Calculated properties

| compound | symmetry | system | functional | remark | result | measured |
|---|---|---|---|---|---|---|
| Na$_3$Cu$_9$Hf$_4$Ti$_2$O$_{18}$ | C2, no. 5 | - | r²SCAN | - | shear modulus 43 GPa; E 115 GPa | - |
| MnNi4Al2Ge | R-3m | - | r²SCAN, with independent particles | - | k$_{film}$(193 nm) 2.32; film n at 193 nm 2.01; thickness for OD 3 at 193 nm 45 nm | - |
| BaGe$_2$Te$_5$ | I$\bar{4}$2m, no. 121 | - | r²SCAN+rVV10 | - | V/N 45.3 Å³ per atom | - |
| VW6O12 | P1 | - | r²SCAN | - | density ρ 9.33 g/cc; E$_{compound}$ − E$_{competing}$ phases 107 meV/atom; energy of cohesion 6.55 eV atom⁻¹ | - |
| TiVO$_4$ | Cmmm, no. 65 | (0 1 0) slab | PBEsol | - | vacuum work function 5.29 eV | - |
| Ba$_3$NiO$_4$ | R$\bar{3}$, no. 148 | - | r²SCAN+U | without LO-TO splitting | highest phonon wavenumber at q = 0 (without LO–TO splitting) 581 1/cm | - |
| Sn3Ge | Pmn21 | temperature: 300, bands: hse06 | derived from Boltzmann transport at a constant relaxation time (r²SCAN's bands fitted to HSE06's, with spin-orbit coupling), and from Boltzmann transport with scattering in proportion to the density of states (r²SCAN's bands fitted to HSE06's, with spin-orbit coupling) | - | S (undoped, T = 300 K, consensus of the CRTA and DOS scattering models) 0.0 uV/K | - |
| TiWP$_4$ | Cm, no. 8 | - | r²SCAN | - | V/N 15.0 Å³ per atom | - |
| AlSi3C3N | Pmm2 | wavelength: 355, thickness: 2000, diameter: 80, bias: 5, gap: HSE06, bands: semilocal | HSE06, without spin-orbit coupling | - | computed energy gap of the photodiode's absorbing layer 2.18 eV | - |
| GeTe | Cmc21 | - | r²SCAN+rVV10 | - | density ρ 5.85 g/cc; E$_{compound}$ − E$_{competing}$ phases 55 meV/atom; energy of cohesion 3.30 eV atom⁻¹ | GeTe (R3m): density = 6.14 g/cm³, cohesive energy = 589 kJ/mol (heats of formation) |
| pyrochlore-type tungsten trioxide | - | - | r²SCAN+U | - | high-frequency relative permittivity 5.08; min. optical phonon freq. -161 1/cm; highest optical phonon frequency for q → 0 including the nonanalytic term 989 1/cm; maximum refractive index n over all polarization directions 2.25; largest principal component of the Born dynamical charge on tungsten 15.26 e | WO3 (P21/c): electronic permittivity = 5 (300 K) |
| Be$_{12}$SiB$_6$ | Pmm2, no. 25 | - | PBEsol | - | density ρ 2.24 g/cc; D(E$_F$) 0.13 per eV per atom | - |
| Hf$_3$ON | Fddd, no. 70 | (1 0 1) slab | PBEsol | - | E$_{surf}$ 1.71 J/m^2 | - |
| Ir$_5$SiB$_2$ | I4/mcm, no. 140 | - | PBEsol | - | magnetic moment 0.00 μB per atom | - |
| Au$_4$SiO$_8$ | P$\bar{4}$m2, no. 115 | - | r²SCANh, of the electrons alone, at long wavelengths | - | optical anisotropy Δn 0.470; real part of the refractive index 2.316 | - |
| YZr$_4$N$_4$ | I4/m, no. 87 | - | r²SCAN+rVV10 | - | middle principal plasma frequency normalised by the highest 0.77; solar absorption efficiency of a flat surface 37 %; visible light transmission (VLT) at 10 nm film thickness 29 %; −ε$_1$/ε$_2$ at 1550 nm 0.37; optical reflectivity at a wavelength of 1550 nm 74 %; difference in %R between polarizations (λ = 1550 nm) 2 points | - |
| rutile SnO2 | P42/mnm | (110) surface | r²SCAN+rVV10 | - | ionization potential 7.69 eV | SnO2 (P42/mnm): ionisation energy = 7.9 eV (valence band maximum relative to vacuum) |
| Mg$_{13}$GeO$_{12}$ | R$\bar{3}$m, no. 166 | - | r²SCAN, from the optical spectrum | - | ω$_p$,intra 3.25 eV | - |
| Lu$_2$CrSbO$_7$ | P4$_1$22, no. 91 | - | r²SCAN+U | the magnetic order is undecided | magnetic moment 0.27 μB per atom | - |
| Ti$_3$TaN$_4$ | Pm$\bar{3}$m, no. 221 | - | PBEsol | - | shear modulus 196 GPa; E 488 GPa | - |
| BeGa2O4 | R-3 | (0001) surface | r²SCAN | - | ionization potential 6.81 eV | - |
| Ti4ZnC3 | P63/mmc | - | r²SCAN | - | shear modulus 117 GPa; E 286 GPa | - |
| MgTa$_4$O$_{11}$ | C2, no. 5 | - | HSE06 | - | computed bandgap 4.15 eV | - |
| Mn$_2$TiO$_6$ | P$\bar{3}$1m, no. 162 | - | r²SCAN+U | - | computed bandgap 1.87 eV | - |
| KMg$_3$AlSi$_3$O$_{10}$(OH)$_2$ | P1, no. 1 | - | r²SCAN | - | static dielectric constant κ 6.3 | KMg3AlSi3O10(OH)2 (phlogopite, C2/m): static permittivity = 6 (at 1 MHz, approximate, natural mica) |
| KHg$_2$F$_5$ | P2$_1$/c, no. 14 | (1 0 2) slab | r²SCAN | - | E$_{surf}$ 0.40 J/m^2 | - |
| LiSrCuSiS$_4$ | Pc, no. 7 | (1 1 0) slab | r²SCAN | perhaps lowered by a distortion | E$_{surf}$ 0.42 J/m^2 | - |
| Sc3MgAl12 | Im-3m | - | r²SCAN | - | density ρ 2.92 g/cc; E$_{compound}$ − E$_{competing}$ phases 26 meV/atom; energy of cohesion 3.89 eV atom⁻¹; D(E$_F$) 0.34 per eV per atom | - |
| AgZn$_3$ | R$\bar{3}$m, no. 166 | (10$\bar{1}$7) slab | r²SCAN | - | vacuum work function 4.42 eV | - |
| Sn23O44 | C2/m | - | r²SCAN with independent particles and G0W0's gap, where absorption reaches 1 per μm | by direct transitions alone, 1.87 eV above the indirect gap | absorption onset (α = 1 μm⁻¹) 3.65 eV | - |
| α-tantalum | - | - | Ziman's formula (on r²SCAN's electron-phonon coupling, with PBEsol's spin-orbit correction) | - | phonon-limited TCR at room temperature (r2SCAN, including any SOC correction) 0.349 % per K | - |
| yttrium tungstate | C2/c, no. 15 | temperature: 300 | r²SCAN | - | r2SCAN phonon thermal conductivity κ$_{ph}$ in the direction of best heat conduction at room temperature 2.08 W/(m·K); isotopically pure average lattice thermal conductivity at room temperature (r2SCAN, BTE) 1.84 W/(m·K); fractional four-phonon contribution to the inverse lifetime of heat-carrying phonons at room temperature from Boltzmann transport theory at the r2SCAN level 7.0 %; phonon mean free path at 50% cumulative lattice thermal conductivity at room temperature (BTE, r2SCAN) 12.5 nm; BTE-calculated b-direction phonon thermal conductivity κ$_{ph}$ at room temperature in r2SCAN 1.81 W/(m·K); κ$_L$ along c at room temperature (r2SCAN-BTE) 1.84 W/(m·K) | - |